GGA-PBEsol run on Cu10MgSr in Pmmm, orthorhombic, V_Cu^{0} defect (site 2 of 5), 24 atoms per supercell finished: density of states within about 0.4 eV of the Fermi energy = 0.344 states/eV per atom
optB88-vdW run on Ir3Mg2Zr in P2/m, monoclinic, Ti_Zr defect, 1 out of 8 finished: density of states within about 0.4 eV of the Fermi energy = 0.312 states/eV per atom
r²SCAN run on InNi3Se2Sn in R-3m, rhombohedral, Sn_Ni^{0} defect, 28 atoms per supercell finished: density of states within about 0.4 eV of the Fermi energy = 0.466 states/eV per atom
GGA-PBEsol run on Ir3Ta in R-3m, rhombohedral finished: density of states within about 0.4 eV of the Fermi energy = 0.400 states/eV per atom, G_VRH = 214.4 GPa, modulus of elasticity (Hill average) = 535.6 GPa, C11 = 660.6 GPa, C12 = 212.3 GPa, C13 = 185.7 GPa
r2SCAN+rVV10 run on CoGe2ScZr in C2/m, monoclinic, Co_Sc^{0} defect, 30 atoms per supercell finished: density of states within about 0.4 eV of the Fermi energy = 0.568 states/eV per atom, spin polarisation near the Fermi level = -3.69 %, total magnetization of the cell = 6.147 μB, maximum atom-resolved spin moment = 1.901 μB
GFN1-xTB (tight binding) run on Mo2S8WZr in P-6m2, hexagonal, Se_S defect (site 1 of 4), 1 out of 24 (remark: doubtful: the cells may differ in a second way, such as a distortion that only some of them made, so their differences needn't come from the stated change) finished: density of states within about 0.4 eV of the Fermi energy = 0.146 states/eV per atom
HSE run on MoP4Ti4W in P4/m, tetragonal finished: density of states within about 0.4 eV of the Fermi energy = 0.418 states/eV per atom, G_VRH = 118.7 GPa, modulus of elasticity (Hill average) = 296.9 GPa, energy of mixing ΔE_mix (reference states: Ti2WP2 and Ti2MoP2, both in space group P4/mbm) = -0.922 meV/atom, Poisson's ratio (Voigt–Reuss–Hill average) = 0.251, isotropic aggregate VP = 7.072 km/s
r2SCAN+SOC run on Fe4Si4Y3 in I-42m, tetragonal, Ti_Y defect, 1 out of 9 finished: density of states within about 0.4 eV of the Fermi energy = 0.779 states/eV per atom
vdW-DF2 run on Al2AuCuTa8 in P422, tetragonal finished: density of states within about 0.4 eV of the Fermi energy = 0.735 states/eV per atom
MS1 run on NiAs-type AlP finished: density of states within about 0.4 eV of the Fermi energy = 0.144 states/eV per atom
rVV10 run on Se10Sn3Ta2 in P-3m1, trigonal, Ta_Sn^{0} defect (site 2 of 2), 45 atoms per supercell finished: density of states within about 0.4 eV of the Fermi energy = 0.360 states/eV per atom
DFT-LDA run on MnN2W in P6_3/mmc, hexagonal, V_W^{0} defect, 32 atoms per supercell finished: density of states within about 0.4 eV of the Fermi energy = 0.528 states/eV per atom, spin polarisation near the Fermi level = -11.01 %, maximum atom-resolved spin moment = 2.123 μB
GGA-PBEsol run on La3PSe2 in C2/m, monoclinic, Se_P^{0} defect, 36 atoms per supercell finished: density of states within about 0.4 eV of the Fermi energy = 0.490 states/eV per atom
HSE run on Fe5Co6Si in Immm finished: density of states within about 0.4 eV of the Fermi energy = 0.118 states/eV per atom, spin polarisation near the Fermi level = 84.70 %, maximum atom-resolved spin moment = 3.336 μB
HSE run on Ru3NiAl4 in Pmmm, Ag substituting for Ni, 1 in 4 finished: density of states within about 0.4 eV of the Fermi energy = 0.227 states/eV per atom
GGA-PBEsol run on Mg4NiZn in Fmmm, orthorhombic, Au_Mg defect (site 2 of 2), 1 out of 16 finished: density of states within about 0.4 eV of the Fermi energy = 0.416 states/eV per atom
MS-B86bl run on Co5Ru in P-3m1, trigonal, Ir_Co defect (site 4 of 5), with 10% iridium finished: density of states within about 0.4 eV of the Fermi energy = 0.962 states/eV per atom, spin polarisation near the Fermi level = -37.78 %, total magnetization of the cell = 15.74 μB, maximum atom-resolved spin moment = 1.867 μB
r2SCAN+SOC run on RuSi3Sr in I4mm, tetragonal, V_Si^{0} defect (4-fold site), 25 atoms per supercell finished: density of states within about 0.4 eV of the Fermi energy = 0.490 states/eV per atom
r2SCAN+D3(BJ)-ATM run on Ge3NTi5 in P6_3/mcm, hexagonal, N_Ge^{0} defect, 36 atoms per supercell finished: density of states within about 0.4 eV of the Fermi energy = 0.559 states/eV per atom
r²SCAN run on Fe2MnNi12Pt in I4/mmm, tetragonal, N_i^{0} defect, 32 atoms per supercell finished: density of states within about 0.4 eV of the Fermi energy = 0.751 states/eV per atom, spin polarisation near the Fermi level = -55.15 %, total magnetization of the cell = 36.26 μB, maximum atom-resolved spin moment = 3.737 μB
TM run on NiSiZr in Imm2, orthorhombic, Hf_Zr defect (site 1 of 2), 1 out of 8 finished: density of states within about 0.4 eV of the Fermi energy = 0.574 states/eV per atom
GGA-PBEsol run on TaNbMo4P6 in P-6m2, Sb substituting for P (next to 3 Mo and 3 Ta), 1 in 18 finished: density of states within about 0.4 eV of the Fermi energy = 0.443 states/eV per atom
HSE run on AuGa3Sc4 in P4/mmm, tetragonal finished: density of states within about 0.4 eV of the Fermi energy = 0.449 states/eV per atom
v2-sregTM run on SrPd2SnAs in P4/nmm, neutral As vacancy, 30-atom cell finished: density of states within about 0.4 eV of the Fermi energy = 0.484 states/eV per atom